Computed values

| Crystal | Space group | Case | Functional | Result |
|---|---|---|---|---|
| Ca4PrTb3Al4Te16 | P1 | - | r2SCAN+rVV10 | E_f -1.32 eV atom⁻¹ |
| Tl4TiO4 | I-4 | - | r2SCAN+rVV10 | density ρ 8.33 g/cc; signed distance to the hull of all other phases (positive above) 74 meV per atom; atomisation energy per atom 4.41 eV atom⁻¹ |
| Bi3SBr7 | P3m1 | - | r2SCAN+D4 | E_f -0.77 eV atom⁻¹ |
| GaOF | I-42d | non-spin-polarized | r2SCAN+rVV10 | E_f -2.48 eV atom⁻¹ |